| crystal | symmetry | system | method | remark | substitution energy E_sub [eV] |
|---|---|---|---|---|---|
| orthorhombic BrH4ILi2O2 | Pmm2 | N on the O site (N_{O}) (site 1 of 2), 1 in 8 | HSE06 | doubtful: it includes the strain energy of another functional's geometry | 4.49 |